First-principles data

A neutral Al-on-Sb antisite in Ga2Al2P3Sb [P3m1] (32-atom cell) was studied in ωB97X (remark: doubtful), where its net spin magnetisation per cell equals 0.500 Bohr magnetons and its maximum local spin moment equals 0.062 Bohr magnetons. Within LMBJ, a neutral N interstitial in Ga3AlN3P [Pm] (32-atom cell) is found to have a net spin magnetisation per cell of 1 Bohr magnetons and a maximum local spin moment of 0.203 Bohr magnetons. Within r2SCAN-L, W substituting for Sb in Li3SbS4 [I-42m] (1 in 8) is found to have a net spin magnetisation per cell of 1 Bohr magnetons and a maximum local spin moment of 0.639 Bohr magnetons. Within r2SCAN+rVV10, a neutral Zr vacancy (Vac_Zr) in ZrVO4 [No. 12] (36-atom supercell) is found to have a net spin magnetisation per cell of 2 Bohr magnetons and a maximum local spin moment of 0.753 Bohr magnetons. Cd substituting for Tl in KTlI2 [R-3m] (1 in 7) was studied in MS-PBEl, where its net spin magnetisation per cell equals 0.998 Bohr magnetons and its maximum local spin moment equals 0.339 Bohr magnetons. A Sn dopant on an Al site (SnAl) (site 1 of 2) in Zn3Al2Se6 [No. 146] (1 out of 8) was studied in optB86b-vdW (remark: doubtful: the moment doesn't fit the electron count, so bands are partly filled on this k-mesh), where its net spin magnetisation per cell equals 0.786 Bohr magnetons and its maximum local spin moment equals 0.147 Bohr magnetons. A neutral Zn vacancy (VZn) in spinel ZnCo2O4 (28-atom supercell) was studied in WC, where its net spin magnetisation per cell equals 2 Bohr magnetons and its maximum local spin moment equals 0.241 Bohr magnetons. Within r²SCAN, a Fe dopant on a Co site (FeCo) in wurtz-kesterite Li2CoSnS4 (1 out of 4) is found to have a net spin magnetisation per cell of 13 Bohr magnetons and a maximum local spin moment of 3.410 Bohr magnetons. Within mTASK, a neutral Mg vacancy in K2Mg2Si2O7 [P-31m] (39-atom cell) is found to have a net spin magnetisation per cell of 2 Bohr magnetons and a maximum local spin moment of 0.245 Bohr magnetons. Within r2SCAN+D3(BJ)-ATM, an Y dopant on a Ti site (YTi) in columbite TiO2 (1 out of 8) is found to have a net spin magnetisation per cell of 1 Bohr magnetons and a maximum local spin moment of 0.236 Bohr magnetons. Within PBEsol, a Hf dopant on a U site (HfU) in UMoB4 [No. 65] (1 out of 4) (remark: doubtful) is found to have a net spin magnetisation per cell of 0.000 Bohr magnetons. Within sX-LDA, a Bi dopant on a S site (BiS) (site 3 of 3) in CdS [No. 160] (1 out of 12) (remark: doubtful) is found to have a net spin magnetisation per cell of 1 Bohr magnetons.